Computed values

## BeCaBaN₂ (space group Cmcm, #63)
AM05 results
remark: doubtful: the cell and its end members may not have kept one structure
E_mix (ref. Ba₂BeN₂ and Ca₂BeN₂, both I4/mmm): 75.78 meV/atom

## Be₂CaBa₃N₄ (space group Amm2, #38)
LAK results
remark: doubtful: the cell and its end members may not have kept one structure
E_mix (ref. Ba₂BeN₂ and Ca₂BeN₂, both I4/mmm): 76.77 meV/atom